Calculated properties

thermal ALD of TiSi2 on Si-terminated C54-TiSi2(111) from Ti(N(CH3)2)4, then SiH3N(CH3)2, doses: 10 Pa for 2 s then 100 Pa for 10 s, with 5 s purges
functional: a mean-field microkinetic model on rev-vdW-DF2 (worse than guessing on published processes)
remark: this model missed its lab check; growth from the precursor alone may be false; the model has no sink for the precursor's carbon, so any that stays limits growth; saturation is unsure, as dense layers rebuild the surface; no growth of TiSi2, with solid SiC favoured; that may be false, as this functional puts deposition too far uphill
net number of Si atoms deposited per unit area per cycle at 100 °C: 0.00 atoms/nm²
net number of Ti atoms deposited per unit area per cycle at 100 °C: 0.00 atoms/nm²
net number of Si atoms deposited per unit area per cycle at 200 °C: 0.00 atoms/nm²
net number of Ti atoms deposited per unit area per cycle at 200 °C: 0.00 atoms/nm²

thermal ALD of TaSi2 on Si-terminated TaSi2(10-12) from Ta((CH3)3CN)(N(CH3)2)3, then Si2Cl6, then H2, doses: 10 Pa for 2 s then 100 Pa for 10 s then 100 Pa for 10 s, with 5 s purges
functional: a mean-field microkinetic model on optB88-vdW//rev-vdW-DF2 (worse than guessing on published processes)
remark: this model missed its lab check; growth from the precursor alone may be false; the model has no sink for the precursor's carbon, so any that stays limits growth; some by-products' volatility is assumed; saturation is unsure, as dense layers rebuild the surface; no growth of TaSi2, with solid TaC favoured; that may be false, as this functional puts deposition too far uphill
net number of Si atoms deposited per unit area per cycle at 100 °C: 0.00 atoms/nm²
net number of Ta atoms deposited per unit area per cycle at 100 °C: 0.00 atoms/nm²

thermal ALD process for WSi2 with W(CH3)6 as the first precursor and SiH3N(CH3)2 as the second reactant on Si-terminated tetragonal WSi2(112), doses: 10 Pa for 2 s then 100 Pa for 10 s, with 5 s purges
functional: a mean-field microkinetic model on rev-vdW-DF2 (worse than guessing on published processes)
remark: this model missed its lab check; growth from the precursor alone may be false; the model has no sink for the precursor's carbon, so any that stays limits growth; saturation is unsure, as dense layers rebuild the surface; self-limited growth, with solid C favoured; the precursor alone deposits more if its residues can form a compound
net number of Si atoms deposited per unit area per cycle at 300 °C: 0.48 atoms/nm²
net number of W atoms deposited per unit area per cycle at 300 °C: 0.24 atoms/nm²